Computed values

ScBa2AsO6 (space group Fm-3m), Ge(As) defect, 1 of 4 replaced by DD-r2SCANH (remark: doubtful: the moment doesn't fit the electron count, so bands are partly filled on this k-mesh) -> calculated E_gap (HOMO-LUMO) 0.000 eV, total magnetic moment per cell 0.500 Bohr magnetons, largest single-site spin moment (m_max) 0.067 Bohr magnetons
In7As6Sb (space group P1) by DFT (r2SCAN) -> calculated E_gap (HOMO-LUMO) 0.000 eV
Ga3As2Sb (space group P-4m2), neutral As(Sb) defect, supercell size: 24 atoms by SOGGA -> calculated E_gap (HOMO-LUMO) 0.057 eV
Al2In4PAs5 (space group P3m1), neutral Al(As) defect (site 5 of 5), supercell size: 36 atoms by mBEEF -> calculated E_gap (HOMO-LUMO) 0.000 eV
Sn2Hg3Ag4Se9 (space group P1), Au(Hg) defect (site 1 of 3), 1 of 6 replaced by DFT (PBEsol) -> calculated E_gap (HOMO-LUMO) 0.000 eV
Cd4S3Te (space group R3m), Cl substituting for S (site 2 of 3), 1 in 12 by DFT (PBEsol) -> calculated E_gap (HOMO-LUMO) 0.000 eV
M'-type yttrium tantalate, Na(Ta) defect, 12.5% Na-doped by DD-r2SCANH -> calculated E_gap (HOMO-LUMO) 3.499 eV, total magnetic moment per cell 4 Bohr magnetons, largest single-site spin moment (m_max) 0.864 Bohr magnetons
Al5GaAs3Sb3 (space group Pm), neutral V(Sb) defect (site 3 of 3), supercell size: 24 atoms by DFT-LDA -> calculated E_gap (HOMO-LUMO) 0.000 eV